rev-vdW-DF2 predicts that C<sub>2</sub>H<sub>5</sub> adsorbed on the Al-terminated Al<sub>3</sub>Ti(110) surface has a shortest C–Al bond length between adsorbate and surface of 2.02 Å, a r<sub>max</sub>(C–H), adsorbate-internal bonds of 1.11 Å and an intramolecular C–C bond length of the adsorbed species of 1.53 Å.